Simulation summary

At the DFT (PBE) level, La2AgIn (space group Fm-3m) shows a largest atomic moment of 0.09 μB, a magnetisation of 0.04 T, a size of the spin polarisation at Fermi level of 19 % and a lead of parallel spins over the best other order of 2 meV per magnetic atom.